- Ag3PdN (Pm-3m, #221): GGA-PBEsol (remark: doubtful) electron-phonon resistivity at 300 K 20.7 μΩ cm
- PtPdSb2 (P-3m1, #164): r2SCAN meta-GGA electron-phonon resistivity at 300 K 19.0 μΩ cm
- scandium monoselenide (P63/mmc, #194): GGA-PBEsol electron-phonon resistivity at 300 K 52.6 μΩ cm
- CuRhRuTa (Pmmm, #47): r2SCAN meta-GGA electron-phonon resistivity at 300 K 27.6 μΩ cm
- Al5Ag3 (P2/m, #10): GGA-PBEsol electron-phonon resistivity at 300 K 7.8 μΩ cm
- LiY2Mg (P4mm, #99): GGA-PBEsol electron-phonon resistivity at 300 K 97.6 μΩ cm
- Cu3Au (I4/mmm, #139): r2SCAN meta-GGA electron-phonon resistivity at 300 K 2.6 μΩ cm [measured: Cu3Au (Pm-3m): resistivity = 4.27 μΩ cm (293 K, atomically ordered)]
- Al3Ir (Pm-3n, #223): GGA-PBEsol electron-phonon resistivity at 300 K 30.6 μΩ cm
- Al7ZnSr2 (P-4m2, #115): GGA-PBEsol electron-phonon resistivity at 300 K 18.9 μΩ cm
- CaTiIr (P4/nmm): r2SCAN meta-GGA electron-phonon resistivity at 300 K 93.1 μΩ cm
- Zn2LaMgGe2 (P-3m1, #164): GGA-PBEsol electron-phonon resistivity at 300 K 26.5 μΩ cm
- VTi2ZrGe2 (P4mm, #99): GGA-PBEsol electron-phonon resistivity at 300 K 46.5 μΩ cm
- Mo2W4VTa (P-4m2, #115): r2SCAN meta-GGA electron-phonon resistivity at 300 K 4.8 μΩ cm
- SnPdAu (P4/nmm, #129): r2SCAN meta-GGA electron-phonon resistivity at 300 K 13.4 μΩ cm
- CoMo2 (I4/mcm, #140): GGA-PBEsol electron-phonon resistivity at 300 K 54.4 μΩ cm
- NiAs-type titanium arsenide (P63/mmc, #194), strained +1.5% in shear between [11-20] and [1-100]: r2SCAN meta-GGA electron-phonon resistivity at 300 K 34.4 μΩ cm
- Sc2ZnPd (Fm-3m): GGA-PBEsol electron-phonon resistivity at 300 K 24.9 μΩ cm
- Zr3C (R-3c): GGA-PBEsol electron-phonon resistivity at 300 K 78.0 μΩ cm
- Ti3MoRu2 (Cmmm): GGA-PBEsol electron-phonon resistivity at 300 K 13.6 μΩ cm
- W5Nb (P-3m1, #164): r2SCAN meta-GGA electron-phonon resistivity at 300 K 4.3 μΩ cm
- CuInSn (P42/mmc), on the lattice of AuInSn: GGA-PBEsol electron-phonon resistivity at 300 K 12.3 μΩ cm
- ZnV2N (R-3m, #166), using the Ti2ZnN cell parameters: r2SCAN meta-GGA electron-phonon resistivity at 300 K 40.2 μΩ cm
- Ti4Ta2C3N3 (P3m1, #156): GGA-PBEsol electron-phonon resistivity at 300 K 40.0 μΩ cm
- Al3NiPtRu (P4mm, #99): GGA-PBEsol electron-phonon resistivity at 300 K 11.6 μΩ cm